[rev-vdW-DF2] SiO2(101) (α-cristobalite, 4.9 single silanols/nm²), band of the O-C stretch of CH3 bonded to O (mixed with the Hf-O stretch of O bonded to C and Hf; the highest in wavenumber of 3 such; one mode per cell) at the reacting site before the step O-Hf(OMe)3* + H2S → O-Hf(OMe)2(SH)* + MeOH (earlier: Hf(OMe)4 monomer binds at O-H and loses OMe as MeOH), in-plane cell area of 1.6 nm² (remark: not checked against measurements): infrared intensity (per cell, field normal to the surface) = 150 km/mol